Simulation summary

HSE06 hybrid DFT predicts that Pt5Ag3 (Amm2) has a computed E$_{gap}$ of 0.00 eV. HSEsol gives the (110) Ni$_{4}$Si surface (I4/m, No. 87) (film thickness 15.3 Å) a DOS within ~0.2 eV of E$_{F}$ of 0.483 states/eV per atom. rMS-RPBEl predicts that antimony on the germanium site (Sb$_{\mathrm{Ge}}$) in ordered WGe$_{0.5}$Si$_{1.5}$ (P2$_{1}$/m, No. 11) (substituted fraction x = 1/4) has a DOS within ~0.4 eV of E$_{F}$ of 0.181 states/eV per atom. r2SCAN meta-GGA predicts that ruthenium on the rhodium site (Ru$_{\mathrm{Rh}}$) in PdRh$_{2}$Se$_{4}$ (Fd$\bar{3}$m, No. 227) (12.5% Ru substitution) has a lattice parameter along the a axis of 10.40 Å, a ⟨d$_{NN}$⟩ (dopant site, 6-fold coordination) of 2.480 Å and a volume change per atom of -0.099 %. MACE-MPA-0 (machine-learned potential) gives Mn$_{2}$Fe$_{2}$Co (R$\bar{3}$m, No. 166) a Hill-averaged shear modulus G$_{H}$ of 59.48 GPa, a VRH Young's modulus of 158.7 GPa, a stiffness matrix element C11 of 275.6 GPa, a stiffness matrix element C12 of 111.3 GPa, a stiffness matrix element C13 of 72.34 GPa and a stiffness matrix element C33 of 372.6 GPa. HSE06 hybrid DFT gives HfZrSn (Pnma, No. 62) a DOS within ~0.4 eV of E$_{F}$ of 0.605 states/eV per atom. r2SCAN meta-GGA predicts that the (100) surface of FrGaP (Immm) (7.7 Å film) has a nearest-neighbor distance averaged over all atoms of 2.639 Å, a slab thickness between the outermost nuclei of 6.635 Å and a closest atom–atom distance of 2.152 Å. HSE06 hybrid DFT predicts that neutral antisite mercury on the tellurium sublattice (Hg$_{\mathrm{Te}}$) (3-fold site) in Cd$_{2}$HgTe$_{3}$ (C2, No. 5) (24-atom supercell) has a computed largest energy gap near the Fermi level of 0.726 eV and a computed HOMO-LUMO gap of 0.726 eV. DFT (PBEsol) gives Na$_{2}$TiNi$_{2}$S$_{4}$ (C2/m, No. 12) a bulk modulus B$_{0}$ of 62 GPa. PET-OMat-S (machine-learned potential) gives PtCu6 (I4/mmm) a cell volume per atom of 12.4 Å3/atom. PBEsol+U gives the (001) SrV$_{2}$O$_{6}$ surface (C2/c, No. 15) (film thickness 5.6 Å) a conduction band minimum below the vacuum level of 4.87 eV. HSE06 hybrid DFT predicts that the (001) RbSbS$_{2}$ surface (P$\bar{1}$, No. 2) (film thickness 11.5 Å) has a surface energy σ of 0.11 J m⁻². HSEsol gives zinc on the cadmium site (Zn$_{\mathrm{Cd}}$) (site 4 of 6) in Cd$_{6}$HgS$_{4}$Se$_{3}$ (R3m, No. 160) (substituted fraction x = 1/18) a computed largest energy gap near the Fermi level of 1.232 eV and a computed HOMO-LUMO gap of 1.232 eV. r2SCAN meta-GGA gives a neutral missing yttrium atom (v$_{\mathrm{Y}}$) (17-fold site) in Y$_{3}$Ru$_{2}$Al$_{9}$ (Immm, No. 71) (42-atom supercell) a DOS within ~0.4 eV of E$_{F}$ of 0.443 states/eV per atom. r²SCAN+D3(BJ) predicts that chlorine on the sulfur site (Cl$_{\mathrm{S}}$) in 2H-TaS$_{2}$ (substituted fraction x = 1/16) (remark: doubtful: the cells may differ in a second way, such as a distortion that only some of them made, so their differences needn't come from the stated change) has a DOS within ~0.4 eV of E$_{F}$ of 0.472 states/eV per atom. r2SCAN meta-GGA predicts that a neutral Ni vacancy in LiNiH3 (Pm-3m) (40-atom cell, from the pure elements) has an E$_{f}$ of 0.65 eV. r2SCAN meta-GGA gives a neutral missing iron atom (v$_{\mathrm{Fe}}$) in La$_{3}$Fe$_{2}$Cu$_{2}$Si$_{4}$ (Immm, No. 71) (33-atom supercell, referenced to the pure elements) an E$_{f}$ of 0.79 eV. r²SCAN+rVV10 predicts that vanadium on the tungsten site in WMoSe$_{2}$Te$_{2}$ (P$\bar{3}$m1, No. 164) (substituted fraction x = 1/6) has a lattice parameter along the a axis of 3.419 Å, a lattice constant c of 27.22 Å, a ⟨d$_{NN}$⟩ (dopant site, 6-fold coordination) of 2.513 Å and a volume change per atom of -0.336 %. r²SCAN+rVV10+SOC predicts that Tl substituting for Ga in Co2Ga2Ge (P-3m1) (1 in 12) has a DOS within ~0.4 eV of E$_{F}$ of 0.633 states/eV per atom. MS-B86bl gives LiInSe$_{2}$ (I4$_{1}$/amd, No. 141) a cell volume per atom of 22.6 Å3/atom. DFT (PBEsol) predicts that a neutral Sn vacancy in Ag2SnBiTe4 (P2/m) (32-atom cell, from the pure elements) has an E$_{f}$ of 1.37 eV. TM gives the (110) ordered Ba$_{0.75}$Ca$_{0.25}$ surface (P4/mmm, No. 123) (film thickness 6.8 Å) a DOS within ~0.2 eV of E$_{F}$ of 1.621 states/eV per atom. r2SCAN meta-GGA predicts that ScInGaAl2N5 (C2221) has a formation enthalpy of -1.15 eV atom⁻¹. r2SCAN meta-GGA gives a neutral Rh vacancy in La2Rh3Ge (R-3m) (24-atom cell, from the pure elements) an E$_{f}$ of 1.90 eV. r2SCAN meta-GGA gives HfAuZn$_{4}$ (P6/mmm, No. 191) a formation enthalpy of -0.24 eV atom⁻¹. HSE06 hybrid DFT gives zinc on the gallium site (Zn$_{\mathrm{Ga}}$) in ordered Ga$_{0.5}$Al$_{0.5}$As (P$\bar{3}$m1, No. 164) (substituted fraction x = 1/9) (remark: doubtful: it includes the strain energy of another functional's geometry) a ΔE$_{sub}$ of 0.19 eV. HSE06 hybrid DFT predicts that neutral antisite germanium on the palladium sublattice (Ge$_{\mathrm{Pd}}$) in SrPdRhGe$_{2}$ (I$\bar{4}$m2, No. 119) (25-atom supercell, referenced to the pure elements) (remark: doubtful: it includes the strain energy of another functional's geometry) has an E$_{f}$ of 1.67 eV. r2SCAN meta-GGA predicts that a neutral S vacancy (site 2 of 3) in Ca6S5 (C2/m) (33-atom cell, S-rich) has an E$_{f}$ of 5.35 eV. DFT (PBEsol) predicts that the (010) Pd$_{4}$AuSn surface (C2/m, No. 12) (film thickness 7.9 Å) has a surface energy σ of 1.63 J m⁻². PBEsol+D3(BJ) predicts that chlorine on the oxygen site (Cl$_{\mathrm{O}}$) in Cu$_{3}$BiO$_{4}$ (Pm$\bar{3}$n, No. 223) (substituted fraction x = 1/16) has a DOS within ~0.4 eV of E$_{F}$ of 0.408 states/eV per atom. r2SCAN meta-GGA gives IrAsTe (Pca2$_{1}$, No. 29) a cell volume per atom of 19.9 Å3/atom. MACE-MPA-0 (machine-learned potential) predicts that gold on the silver site (Au$_{\mathrm{Ag}}$) (next to 10 Ag) in ScAg$_{5}$ (P4/mmm, No. 123) (substituted fraction x = 1/20) has a ΔE$_{sub}$ of -0.17 eV.